Calculated properties

HISS predicts that the (110) face of tetragonal Au₃Ca₂Sr (P4/mmm) (slab thickness = 10.3 Å) has a workfunction of 2.71 eV.

vdW-DF2 predicts that the (110) surface of Mg4AgGa5 (P4/mmm) (4.2 Å film) has a workfunction of 3.97 eV.